DFT results

EAM (force field) predicts that orthorhombic PdAg2Au2 (space group Pmmn) (2 + 2 superlattice) has a volume of 16 Å³/atom.